Simulation summary

- nickel aluminum silicide Ni₁₂AlSi₃ in P4/mmm: mBEEF heat of formation -0.47 eV per atom
- Zr-Au-Al-Ga compound Zr₄Au₄AlGa₃ in P4̄3m: DFT-HSE06 calculated minimum direct band gap 0.982 eV, median ħω of optical transitions 3.116 eV
- C5H10N2O6 in P21, at 2 GPa: HLE17 calculated minimum direct band gap 5.190 eV
- CuAgAl₂S₃Te in Cm: DFT-r2SCAN (remark: doubtful) orientationally averaged effective hole mass (harmonic average) 0.675 m0
- GeBi₂Te₄ in R3̄m, (101̄0) biaxial strain, ε = -1%: TASK calculated band gap 0.95 eV [measured: unstrained GeBi2Te4 (trigonal, R-3m): band gap = 0.19 eV]
- skippenite (Bi₂Se₂Te) in R3̄m: mBJ effective mass of electrons 0.18 m0
- Cr₂P₂O₇ in C2/m: DFT-HSE06 net magnetic moment μ 0.73 Bohr magnetons per atom
- GaAl₃AsSb₃ in P3m1: DFT-PBEsol lattice parameter a 4.264 Å, unit-cell edge length c 14.06 Å, calculated density 4.432 g/cm³, mean NN distance 2.589 Å, minimum distance from Sb to its nearest neighbors 2.636 Å, longest Sb–neighbour distance in the first coordination sphere 2.672 Å
- CaCoRuSiGe in P4mm: DFT-PBEsol cell volume per atom 16.1 Å^3/atom
- strontium copper fluoride SrCu₆F₈ in R3̄, (0001) biaxial strain, ε = +0.75%: GW (G0W0@PBEsol) calculated minimum direct band gap 1.444 eV
- Hg3Zn2S5 in R3m: MACE-MPA-0+D3(BJ) (machine-learned potential) heat of formation -0.44 eV per atom
- barium yttrium zirconium oxide Ba₂YZrO₆ in C2/m, (010) biaxial strain, ε = +1.5%: OFR2 calculated band gap 0.00 eV
- Ir₂Ni₂Cu₂AlGa₅ in I4mm: DFT-r2SCAN lattice parameter a 4.237 Å, unit-cell edge length c 17.35 Å, calculated density 10.71 g/cm³, mean NN distance 2.542 Å, minimum distance from Ni to its nearest neighbors 2.498 Å, longest Ni–neighbour distance in the first coordination sphere 2.996 Å
- Na₃Ba₃Sb₂Bi in P6̄2m, applied [112̄0]–[0001] shear of +3.6%: DD-r2SCANH calculated minimum direct band gap 1.494 eV
- Ru-Rh-Pt-Al compound RuRhPtAl in F4̄3m: DFT-r2SCAN near-Fermi-level density of states (DOS, window half-width ≈ 0.2 eV) 1.412 states/eV per atom, average electron speed at the Fermi level 2.159 10⁵ m/s
- Mo₄S₆TeSe in P1: rev-vdW-DF2 effective mass of electrons 0.67 m0